Formula  System  Functional  Remark  Si 2p3/2 core ionization energy (relative to the vacuum level of the surface with no adsorbate, calibrated using one experimental peak) [eV]  Si 2p3/2 BE shift from the substrate signal [eV]
(OH + H)/Si(100)-(2×1) (one pair per dimer, all OH on one side of the row)  surface Si atom (bonded to H and 2 Si, and to Sn of the adsorbate; 1.5 Å below the adsorbate-free surface's top heavy atom) beside reacted Sn(NMe2)4 (split into C6H19N3Sn (with H from the slab, on Si) and C2H6N (on Si)), areal coverage of 0.85 per square nanometer  PBEsol ΔSCF on r²SCAN+rVV10 geometries  its lab check passed, but had no case like this; other products may be lower  104.37  0.66